Simulation summary

When orthorhombic Au2PbPAs (space group Amm2) is calculated with LDA (remark: doubtful: it includes the strain energy of another functional's geometry), the formation energy is -0.01 eV/atom.
We ran r2SCAN on cubic BaSrTi2O6 (BST50) (space group Fm-3m) (remark: doubtful: it includes the strain energy of another functional's geometry) and found that its formation energy is -3.45 eV/atom.